Computed values

tetragonal Ga2SbP in P-4m2 was studied in r²SCAN+D3(BJ)-ATM, where its atomic volume equals 24.0 A^3/atom.
Within PBEsol+DMFT, cubic Re2CoGa in F-43m is found to have a largest long-lived d-shell local moment in the paramagnetic state of 0.936 Bohr magnetons, a highest instantaneous on-site magnetic moment of the d electrons of 1.608 Bohr magnetons and a mass enhancement factor of 2.339.
tetragonal Nb2TiMo2 in I4/mmm was studied in DFT (PBEsol), where its lowest optical-branch frequency at the BZ center (negative for an imaginary mode) equals 94.91 cm-1, its phonon-limited basal-plane resistivity at 300 K equals 22.06 micro-ohm cm, its ρ_c (phonon-limited, 300 K) equals 42.58 micro-ohm cm, its total EPC strength λ equals 1.037 and its mean free path of electrons at 300 K equals 2.828 nm.
Within HSE12s+SOC, CaLiYIn in F-43m (on the lattice of CaLiScIn) is found to have a calculated energy gap of 0.00 eV.